Computed values

La2Mg17O20 (No. 63) by r2SCAN+U → crystal density 4.07 g/cm^3, energy relative to the most stable decomposition products 44 meV per atom
TiV2MoO10 (No. 7) by r2SCAN+rVV10 → formation energy -2.56 eV/atom
CsBa3(CN2)(N3)F4 (No. 18) by HSE06 hybrid DFT → theoretical smallest direct gap 4.19 eV
Ge2SiN4 (R-3) by r2SCAN meta-GGA → magnetic moment 0.00 μB per atom
KCa11Sb6 (No. 139) by r2SCAN+rVV10 → site magnetic moment (max.) 0.10 μ_B, saturation magnetization 0.00 T, energy of the lowest non-ferromagnetic order relative to the ferromagnetic state 16 meV per magnetic atom
Y5Nb2O12 (No. 12) by r2SCAN meta-GGA → site magnetic moment (max.) 0.18 μ_B, saturation magnetization 0.00 T, energy of the lowest non-ferromagnetic order relative to the ferromagnetic state -17 meV per magnetic atom
ScHfZr2N4 (No. 166) by r2SCAN meta-GGA → crystal density 8.15 g/cm^3, energy relative to the most stable decomposition products 31 meV per atom, cohesive energy per atom 7.12 eV/atom, electronic DOS g(EF) 0.29 per eV per atom
cadmium thiogallate (CdGa2S4) by r2SCAN meta-GGA → crystal density 3.95 g/cm^3, energy relative to the most stable decomposition products -30 meV per atom, cohesive energy per atom 3.48 eV/atom [experimental value: density = 4.03 g/cm³ (defect chalcopyrite)]
Ni(HNO3)(NO3)2 (No. 1) by r2SCAN+U+rVV10 (remark: the magnetic order is undecided) → magnetic moment 0.14 μB per atom
TiNi8InGa6 (No. 123) by RPBE (remark: relaxed again to a volume 8% larger than its try's) → C adsorption energy (RPBE) 2.16 eV
ScHfSi (No. 129) by r2SCAN meta-GGA → volume per atom 20.1 Å³/atom
InGaAl2O6 (No. 15) by HSE06 hybrid DFT → magnetic moment 0.00 μB per atom
Mn2GeO4 (Pnma) by r2SCAN+U → site magnetic moment (max.) 4.26 μ_B, saturation magnetization 0.00 T, energy of the lowest non-ferromagnetic order relative to the ferromagnetic state -21 meV per magnetic atom
cristobalite-like germanium(IV) selenide(112) surface (No. 122) by r2SCAN+rVV10 → surface formation energy 0.50 J/m²
Na2Zr7N10 (P21/m), interstitial He by r2SCAN meta-GGA → binding energy of an extra helium atom to the host lattice -0.63 eV, relaxation volume of one He interstitial 1.7 Å3, M_tot(host cell + one He atom) − M_tot(host cell) 0.00 μ_B
KC2As (No. 63) by r2SCAN meta-GGA → volume per atom 20.4 Å³/atom
Hf13Mo3N16 (No. 160) by r2SCAN meta-GGA → volume per atom 11.3 Å³/atom
cadmium zirconate (CdZrO3) (No. 62) by a fit to the RPA's screening (on r2SCAN's bands) → screening wavenumber 1.43 Å⁻¹
Ca9(HTe)(OH)17 (No. 160) by r2SCAN+rVV10 → volume per atom 11.8 Å³/atom
SrYGa2As3 (No. 156) by r2SCAN meta-GGA → volume per atom 24.8 Å³/atom
trigonal yttrium oxide fluoride(0001) surface by r2SCAN meta-GGA → IP 6.72 eV
Li2Si2O3Se2 (No. 3) by HISS → theoretical Eg (HISS) 5.30 eV, theoretical excess of the smallest direct bandgap over the fundamental bandgap at the HISS level 0.06 eV
Fe6Ni7Al14 (No. 148) by r2SCAN meta-GGA → magnetic moment 0.00 μB per atom
Ba12Zn12ZrTiS28 (No. 87) by r2SCAN meta-GGA → ion-clamped dielectric constant (r²SCAN) 5.65
ordered InSb0.25P0.75 (No. 215) by r2SCAN+rVV10 → volume per atom 27.6 Å³/atom
brownmillerite-type Sr2Fe2O5 (No. 46) by r2SCAN+U → formation energy -2.42 eV/atom [experimental value: formation enthalpy = -509.6 kcal/mol (298 K)]
Sc3Ti6N8 (P-31m) by r2SCAN meta-GGA → magnetic moment 0.00 μB per atom
KMo2O5(100) surface (No. 12) by r2SCAN meta-GGA → surface formation energy 0.21 J/m²
NdCrB4 (Pbam) by r2SCAN meta-GGA (remark: 4f moments left out) → magnetic moment 0.00 μB per atom
Ni2TiGe (No. 194) by r2SCAN meta-GGA → volume per atom 12.9 Å³/atom
Zn27Se26 (No. 216) by r2SCAN meta-GGA → crystal density 5.27 g/cm^3, energy relative to the most stable decomposition products 46 meV per atom, cohesive energy per atom 2.78 eV/atom
Rb3Na2CuSb2(10-11) surface (No. 166) by r2SCAN+rVV10 → semilocal ionization energy 1.77 eV, semi-local DFT electron affinity (EA) 0.45 eV